Within PBE, orthorhombic CaCdF4 (100) (Pmmn, #59) (3.9 Å slab) is found to have a VBM depth below vacuum of 7.45 eV.

Within PBEsol, the (010) surface of PtPdSi (C2/m) (3.9 Å film) is found to have a DOS within ~0.2 eV of EF of 0.479 states/eV per atom.

Within SevenNet-l3i5 (machine-learned potential), trigonal Sn3Ge2Si (P3m1, #156) is found to have a lowest optical phonon frequency at Γ (imaginary shown as negative) of 32.85 1/cm.

A V_Ta (q = 0) center in anti-CdI2-type CTa2 (27-atom host supercell, C-rich regime) was studied in WC (remark: doubtful: it includes the strain energy of another functional's geometry), where its E_form equals 4.62 eV.

Within PBEsol, Rb2AgInBrCl5 (I4mm) (remark: doubtful: the cell and its end members may not have kept one structure) is found to have an energy relative to the composition-weighted average of Rb2AgInBr6 and Rb2AgInCl6 in their Fm-3m forms of 2.745 meV atom⁻¹.

tetragonal Cs2FI (P4/mbm, #127) was studied in mBJ, where its calculated band gap equals 5.61 eV.

Within PBEsol, trigonal CdZn2SeTe2 (11-20) (P3m1, #156) (4.3 Å slab) is found to have a surface energy σ of 0.22 J/m^2.

Within BLYP, trigonal VSi3C4 (P3m1, #156) is found to have a DOS within ~0.4 eV of EF of 0.266 states/eV per atom, a spin polarization ratio near the Fermi energy of 13.62 % and a maximum local spin moment of 0.525 Bohr magnetons.

triclinic ordered Si0.625Ge0.375 (P1, #1) was studied in Tersoff (force field), where its V/N equals 19.3 Å^3/atom.

Within rev-vdW-DF2, Sb substituting for Mo (site 1 of 3) in WMo3S5Se3 (Cm) (1 in 6) (remark: doubtful: it includes the strain energy of another functional's geometry) is found to have a substitutional energy of 5.29 eV.

Cu3TaSe4 (P-43m) was studied in PBEsol, where its total (electronic + ionic) dielectric constant equals 7.7.

orthorhombic Nb2W (001) (Fmmm, #69) (20.6 Å slab) was studied in PBE (remark: doubtful: it includes the strain energy of another functional's geometry), where its surface energy σ equals 2.09 J/m^2.

Within PBE, a V_O (q = 0) center in tetragonal HfWO4 (P4/mmm, #123) (cell size N_atoms = 24) is found to have a mean outward NN displacement Δr around the defect of -0.132 angstrom and a maximum atomic displacement in the host lattice of 0.553 angstrom.

Within PBE, orthorhombic HInO2 (100) (Pmn21, #31) (11.7 Å slab) is found to have a surface energy σ of 1.11 J/m^2.

Within WC, orthorhombic Hf2ZrCN2 (010) (Imm2, #44) (9.2 Å slab) is found to have a vacuum work function of 2.41 eV.

Within PBE, a Sb_Se center (next to 3 W) in trigonal ordered W0.25Mo0.75S1.5Se0.5 (P3m1, #156) (1/6 substitution) (remark: doubtful: it includes the strain energy of another functional's geometry) is found to have a substitutional energy of 2.36 eV.